Task: estimate the HSE06 result for Mg3Zn4Te7 [Cm].
Answer: ΔHf -0.8 eV per atom

Q: What does PBEsol give for NpAu2Sn2 [I4/mmm] (remark: not the ground state)?
A: The spin polarization near EF is 87.03 % and the largest on-site spin moment is 4.050 Bohr magnetons.